* lithium metagallate (LiGaO2) (Pna2_1), (100) facet, 5.4 Å slab: LDA electron affinity χ 2.86 eV